DFT results

## O interstitial near the amorphous SiO2/amorphous InGaZnO4 interface, d = 3.7 Å from interface 1 into a-InGaZnO4, bonding: 1 O (q = +2), 2 Ga + 1 In (q = -2)
hybrid DFT (HSE06) results
remark: one site in one model; shallow levels aren't counted; includes a wider rearrangement of the stack; the defect moves or rebonds away from this site; its depth differs with its charge
stable defect charge at EF − EV = 0, with EV that of a-InGaZnO4: 2 e
equilibrium charge state at EF = EC in a-InGaZnO4: -2 e

## C_O with added H near the a-HfO2/a-InGaZnO4 interface, 3.1 Å into the a-InGaZnO4 from interface 1
TASK results
remark: one site in one model; shallow levels aren't counted; the passivant doesn't stay bonded at the defect; includes a wider rearrangement of the stack; its depth differs with its charge
stable defect charge at EF − EV = 0, with EV that of a-InGaZnO4: 7 e
equilibrium charge state at EF = EC in a-InGaZnO4: -1 e

## Al on Ga's site near the interface of amorphous Al2O3 on amorphous InGaZnO4, 0.3 Å into the amorphous InGaZnO4 from interface 2, at a site bonded to 5 O
hybrid DFT (HSE06) results
remark: one site in one model; shallow levels aren't counted
stable defect charge at EF − EV = 0, with EV that of a-InGaZnO4: 2 e
equilibrium charge state at EF = EC in a-InGaZnO4: 0.00 e